Calculated properties

The Li(Ga)-Li(i) associate in wurtzite gallium nitride (P63mc) (charge 0, spin 1/2, about Cs symmetry, nucleus: Ga with 4 N at 1.93 to 1.96 Å, 1.94 Å from the atom with the most spin) was studied in DFT-HSE06 (remark: the isotropic part lacks core polarization), where its ⁶⁹Ga isotropic hyperfine coupling equals -87.1 MHz and its ⁶⁹Ga anisotropic hyperfine parameter b (A∥ = a + 2b) equals -1.48 MHz.